DFT results

Task: estimate the r²SCAN result for the (20-21) surface plane of RuOs3 intermetallic (P6_3/mmc, #194).
Answer: workfunction 5.22 eV

Task: estimate the GGA-PBEsol result for the (2-21) surface of Sc7Ti4N12 (P-1).
Answer: workfunction 3.34 eV